{"compound": "8H-silicon carbide", "system": "+1.5% uniaxial strain along [1-100]", "measured": "unstrained SiC (phase not stated, 6-layer polytype): static permittivity = 9.7 (given for both 3C and 6H polytypes)", "method": "r2SCAN meta-GGA", "static dielectric constant": 10.0}
{"compound": "AgBi3O6", "space_group": "No. 10", "method": "HSE06 hybrid DFT", "remark": "without LO-TO splitting", "highest zone-center phonon [cm-1]": 594}
{"compound": "CdHgSSe", "space_group": "R3m", "method": "r2SCAN meta-GGA", "remark": "without LO-TO splitting", "highest zone-center phonon [cm-1]": 273}
{"compound": "Cs2Sn2O3", "space_group": "No. 166", "method": "MACE-MPA-0 (machine-learned potential)", "bulk modulus [GPa]": 17}